| compound | symmetry | system | functional | frequency of the lowest Γ-point optical mode (negative values denote imaginary frequencies) [cm-1] |
|---|---|---|---|---|
| AgCuMgSiTe₄ | I4̄ | with the lattice vectors of AgCuCdSiTe₄ | PET-OMat-S (machine-learned potential) | 40.54 |
| TiCrN | P4/nmm | - | HISS | 193.9 |
| GaAlNP | P3m1 | +3% axial strain in the [0001] direction | r²SCAN | 126.9 |
| Cs2AgAuTe2 | P-6m2 | +0.5% uniaxial strain along [0001] | BEEF-vdW | 27.63 |
| TiGaSi | Cmcm | at a pressure of 3 GPa | HSE | 113.2 |
| CsBa2O6At | R-3 | on the lattice of RbBa2O6At | PET-MAD-S 1.6 (machine-learned potential) | 65.13 |
| V₃Co₄Zn | R3̄m | - | GGA-PBEsol | 133.7 |
| CoSi | Pnma | +1% uniaxial strain along [010] | GGA-PBEsol | 144.8 |